Simulation summary

InP₃O₉ (Cc, No. 9) was studied in DFT-r2SCAN, where its rms displacement along one axis at 298 K (In) equals 0.079 Å, its rms displacement along one axis at 298 K (P) equals 0.080 Å and its rms displacement along one axis at 298 K (O) equals 0.112 Å.
Within DFT-r2SCAN, SrPtRuO6 (P312) is found to have a rms displacement along one axis at 298 K (Sr) of 0.093 Å, a rms displacement along one axis at 298 K (Pt) of 0.071 Å, a rms displacement along one axis at 298 K (Ru) of 0.074 Å and a rms displacement along one axis at 298 K (O) of 0.099 Å.